DFT results

Compound	Case	Functional	Remark	Result
one Ag atom on suspended single-layer 1T-HfSe2 with a closest-spaced pair of V_Se, one per face	adatom at its binding site	r²SCAN+rVV10	this method missed its lab check	out-of-plane distance from the center plane of the sheet 1.61 angstrom
amorphous indium-gallium oxide (3:1 In:Ga)	O atom (bonded to 2 In and 2 Ga; 3.79 Å from the defect) at interstitial H (charge -1; as a hydroxyl; nearest metals Ga at 2.5 Å, Ga at 2.5 Å, In at 2.5 Å, In at 2.6 Å and In at 2.7 Å)	LAK on r²SCAN geometries	such values missed their lab check; a learned potential made the glass; metals trap two of the electrons, and in HSE06 such forms are almost never as stable as charge +1	¹⁷O NMR quadrupolar coupling parameter C_Q -2.87 MHz
low-density a-InGaZnO4 (ρ = 5.53 g/cm³)	24 Ga atoms, no defects, quench #1	DFT (r2SCAN)	not checked against measurements; a learned potential made the glass	rms deviation of per-atom initial-state Ga 1s shifts from their mean 0.26 eV; most negative initial-state Ga 1s XPS chemical shift from the mean binding energy -0.69 eV; most positive initial-state Ga 1s chemical shift from the average binding energy of these gallium atoms 0.45 eV
Hf-substituted NiSi2(111) (Si-terminated, one Si → Hf, site depth 1.4 Å)	-	RPBE on rescaled rev-vdW-DF2 geometries	the same calculation in rev-vdW-DF2 missed its lab check on pure metals	formation energy of substitutional Hf on the Si site (referenced to the elemental solids) 0.61 eV; segregation energy relative to the equivalent site 4.6 Å below the surface (negative if this site is favored) 0.54 eV
polar o-ZrO2 with 6.25% of the cations replaced by Nd and 1.56% of the O sites left vacant as compensation	one Zr30Nd2O63 quasi-random supercell as a single-domain (111) film, equibiaxial strain of 0%, Voigt axes set with 1 on the long axis and 3 on the polarization vector counted from the fluorite structure	DFT (LDA)	not checked against measurements	elastic tensor component C11 373 GPa; elastic tensor component C22 370 GPa; elastic tensor component C33 358 GPa; elastic tensor component C23 128 GPa; elastic tensor component C13 127 GPa; elastic tensor component C12 156 GPa
In-O cleavage by H3PO4(aq) in a model of In silicate (cluster: [In(OH)3-OSi(OH)3]⁻)	microsolvated by 3 extra waters, 1 mol/L etchant, metal binds the entering ligand first	PBE0-D3(BJ)/SMD//B3LYP-D4	this method missed its lab check; no saddle was found, so a constrained structure stands in for it; includes the metal's uptake of water; the metal may hold too few waters; forms with a further bridge, which can be much lower, were left out	G(TS1) − G(separated reactants) for In–O formation at 25 °C -35.3 kJ/mol
anatase (TiO2)	B dopant on a Ti site (B_Ti)	DD-RSH-CAM	this charge state isn't settled	closest boron–oxygen distance, charge state +3 1.41 angstrom; off-center displacement of B (charge state +3) 0.99 angstrom; closest boron–oxygen distance, charge state +2 1.37 angstrom; off-center displacement of B (charge state +2) 1.13 angstrom; closest boron–oxygen distance, charge state -1 1.37 angstrom; off-center displacement of B (charge state -1) 1.15 angstrom
Si(100)-(2×1), with one H on each dimer atom	reaction Si-H* + RuO4 → Si-(RuO4·H)*, 1.18 nm² cell, gas at 10 Pa	transition-state theory on optB88-vdW//r²SCAN+rVV10	r2SCAN+rVV10 missed its lab check on sticking probabilities; a lower path may exist; a lower, reacted state exists; an electron probably moves on adsorption; with estimated vibrations	log10 of the net turnover frequency in s⁻¹ at 150 °C, neglecting competing reactions 2.5; log10 of the net turnover frequency in s⁻¹ at 250 °C, neglecting competing reactions 2.1; log10 of the net turnover frequency in s⁻¹ at 350 °C, neglecting competing reactions 1.8; log10 of the net turnover frequency in s⁻¹ at 450 °C, neglecting competing reactions 1.7
gaseous Si2⁻	doublet, anion of: disilicon	ωB97X-D3(BJ)	-	q_Hirshfeld per Si atom -0.50 e; Hirshfeld spin population per Si atom 0.50
bare TiN(100) slab	reaction [C6H6N]* + MoO2Br2 → Br* + [C6H6N]MoO2Br at a full inhibitor layer of aniline (bound by aniline → C6H6N* + ½ H2; 4.5 per nm²), lateral cell area: 1.78 nm²	optB88-vdW//r²SCAN+rVV10	not checked against measurements; other bonds change too	reaction energy from the separated reactants to the separated products 0.99 eV
amorphous indium-zinc oxide (1:1 In:Zn)	In atom (neighbours O at 2.05, 2.14, 2.17, 2.23 and 2.42 Å; H at 2.12 Å; nearest metal Zn at 3.03 Å; 2.12 Å from the defect) at an O vacancy holding two H (charge +1; as two H on metals; the missing O was bonded to 2 In and 1 Zn; nearest metals Zn at 1.8 Å, In at 2.1 Å, In at 2.2 Å, In at 3.2 Å and In at 3.4 Å)	LAK on r²SCAN geometries	a learned potential made the glass; the structure isn't a minimum in HSE06; the isotropic part lacks core polarization; this form is never the stable one in HSE06	A_iso(¹¹⁵In) -52.1 MHz; principal ¹¹⁵In hyperfine coupling constant of least magnitude -49.5 MHz; intermediate-magnitude principal value of the ¹¹⁵In hyperfine tensor -52.2 MHz; largest-magnitude principal value of the ¹¹⁵In hyperfine tensor -54.5 MHz
(101)-oriented alpha-cristobalite SiO2 with a silanol number of 4.9 OH/nm2 (all single silanols)	reaction O-AlMe2* + NH2 → O-AlMe(CH2)* + NH3 (hydrogen abstraction by a radical; following O-H* + AlMe3 → O-AlMe2* + CH4; the grafted Al is bonded to one O and one OH of the surface), periodic cell with a 1.63 nm² cross section	HSE06-D3(BJ)//r²SCAN+rVV10	not checked against measurements	reaction energy from separated reactants to separated products -0.43 eV; ΔE_rxn from separated reactants to products still adsorbed on the surface -0.77 eV; desorption energy E_des of the gaseous product 0.34 eV
free pair of neutral rhenium and mercury atoms	lowest state identified, atoms colliding head-on, vs. initial relative kinetic energy	scalar-relativistic MP2	not checked against measurements	distance of closest approach r0 at E = 300 eV 1.025 angstrom
aqueous half-reaction [MoOF3(H2O)2] + H⁺ + e⁻ ⇌ [MoF3(OH)(H2O)2]	-	ωB97M-V/C-PCM//B3LYP-D4 with no outer waters	the same calculation in ωB97M-V/SMD missed its lab check	standard potential E° vs. SHE -0.17 V
an adlayer of MeCp on Ir(211)	1.82 nm² cell	rev-vdW-DF2	not checked against measurements	E_f per adsorbate at 0.5 nm⁻² (average, referenced to CH4(g) and H2(g)) 3.52 eV; E_f per adsorbate at 1.1 nm⁻² (average, referenced to CH4(g) and H2(g)) 3.56 eV; E_f per adsorbate at 1.6 nm⁻² (average, referenced to CH4(g) and H2(g)) 3.69 eV; E_f per adsorbate at 2.2 nm⁻² (average, referenced to CH4(g) and H2(g)) 3.79 eV; E_f per adsorbate at 2.7 nm⁻² (average, referenced to CH4(g) and H2(g)) 4.23 eV; E_f per adsorbate at 3.3 nm⁻² (average, referenced to CH4(g) and H2(g)) 4.65 eV
antipolar Pbca phase of HfO2 with Ca substituted on 3.12% of the cation sites and 1.56% of the O sites vacant for charge compensation	fully relaxed, single Hf31CaO63 SQS	DFT (PBEsol)	not checked against measurements	shortest pseudocubic lattice parameter 4.995 angstrom; pseudocubic lattice parameter bpc, with apc ≤ bpc ≤ cpc 5.067 angstrom; maximum pseudocubic lattice parameter 5.224 angstrom
gaseous Ge(Me-amd)2	Me-amd: N,N'-dimethylacetamidinato	ωB97M-V//PBE0-D3(BJ)	-	ground-state 2S+1 1
amorphous gallium-zinc oxide (1:5 Ga:Zn)	O atom (bonded to 1 Ga and 3 Zn; 3.56 Å from the defect) at an O vacancy (charge 0; the missing O was bonded to 4 Zn; nearest metals Zn at 1.6 Å, Zn at 1.7 Å, Zn at 1.7 Å, Zn at 1.9 Å and Zn at 3.7 Å)	DFT (r2SCAN)	not checked against measurements; a learned potential made the glass; with the core hole its sign may differ	initial-state contribution to the O 1s binding energy shift from the average over O atoms in the defect-free film 0.48 eV; O 1s BE shift (initial state only, same atom, defective minus pristine) 0.00 eV
gaseous RuI(CO)	name: carbonyliodoruthenium	r²SCAN-D4//ωB97X-D3(BJ)	not checked against measurements; probably a little low, as the bonds to iodine come out too short	anion vertical detachment energy 2.85 eV
H-covered GaN(0001)-2×2 with N adatoms	neutral Be atom on Ga's site, 1.05 nm² cell	HSE06-D3(BJ)//r²SCAN+rVV10	r2SCAN+rVV10 missed its lab check; may include the trapping of the dopant's carrier; the polar slab has an unscreened field	segregation energy from the fifth atomic layer to the top atomic layer (a covered site) (negative if favourable) -0.62 eV
aqueous Si(CH2SiH3)(OH)2-NHSiH3 + H3PO4 reaction (Si–N cleavage, SiCN cluster model)	1 M etchant, 3 more waters treated explicitly, associative channel	LC-ωPBE-D3(BJ)/SMD//B3LYP-D4	this method missed its lab check	Gibbs free energy of the reactant complex relative to the separated reactants at 25 °C 19.4 kJ/mol; G(TS1) − G(separated reactants) for Si–O formation at 25 °C 38.6 kJ/mol; Gibbs free energy change for forming the intermediate adduct from the separated reactants at 25 °C 14.5 kJ/mol; Gibbs free energy of TS2 (Si–N bond cleavage) relative to the separated reactants at 25 °C 17.2 kJ/mol; product-complex free energy at 25 °C, referenced to the free reactants -36.2 kJ/mol
2H-MoS2 (P63/mmc) containing 2.3×10²¹ cm⁻³ substitutional P_S defects (6.25% of S sites)	bulk layered material, ordered neutral dopants, lattice constants fixed at pristine r2SCAN+rVV10 values, SOC neglected	r²SCAN on r²SCAN+rVV10 geometries	the same calculation in HSE06 missed its lab check	rigid-band c-axis hole optical mass of the dopant-free host at the same carrier concentration 1.17 m₀; optical effective mass perpendicular to the c axis of the undoped host in the rigid-band approximation at the same hole concentration 0.885 m₀
electron-impact fragmentation of SiOFBr gas into the cation SiFBr⁺ and the atomic anion O⁻	-	B2GP-PLYP-D3(BJ)//ωB97X-D3(BJ)	not checked against measurements	thermochemical threshold at 0 K 13.78 eV
second intermediate in the aqueous cleavage of the Si-N bond of Si(OSiH3)2(OH)-NHSiH3 (a cluster model of silicon oxynitride) by water	3 further explicit waters, in pure water, associative path; at this point: adduct	ωB97M-V/SMD//B3LYP-D4	-	Wiberg index of the scissile Si–N bond to the leaving group 0.66; intrinsic atomic orbital partial charge on the central silicon atom 1.81 e; q_IAO(leaving N) -1.14 e